Computed values

- Sn₃Te₂Se (P3̄m1, no. 164): r²SCAN+rVV10 computed band gap with spin-orbit coupling 0.13 eV